Computed values

We ran PBEsol on SbNbS₄ (I4̄) and found that its harmonic mean of the directional hole effective masses is 0.506 m₀.

We ran TPSS on InAu7O4 (C2/m) (+1% biaxial strain in the (100) plane) (remark: doubtful) and found that its harmonic mean of the directional hole effective masses is 1.267 m₀.

We ran LDA on HfSeS (P3̄m1) (+3% (0001) biaxial strain, out-of-plane dimension fixed) and found that its harmonic mean of the directional hole effective masses is 0.250 m₀, its strain energy is 16.78 meV atom⁻¹ and its mean in-plane normal stress in the tension-positive convention is 4.162 GPa.

When trigonal Y₂O₂S ((112̄0) biaxial strain, ε = +2%) is calculated with LDA, the harmonic mean of the directional hole effective masses is 0.871 m₀.

We ran BLYP on phenacite-type Ge₃N₄ ((0001) biaxial strain, ε = +2%) (remark: doubtful) and found that its harmonic mean of the directional hole effective masses is 3.334 m₀.

We ran PBE on ordered Ge₀.₂₅Si₀.₇₅O₂ (C2/m) (+1% (100) biaxial strain, out-of-plane dimension fixed) and found that its harmonic mean of the directional hole effective masses is 1.317 m₀ and its mean in-plane normal stress in the tension-positive convention is 6.439 GPa.

We ran PBEsol on Li4Ti2PbSiO10 (P-4m2) and found that its harmonic mean of the directional hole effective masses is 1.614 m₀.

When GaB4N5 (R3m) (+2% biaxial strain in the (10-10) plane, other dimensions held) is calculated with PBEsol, the harmonic mean of the directional hole effective masses is 0.881 m₀, the strain energy is 13.77 meV atom⁻¹ and the mean in-plane normal stress in the tension-positive convention is 15.77 GPa.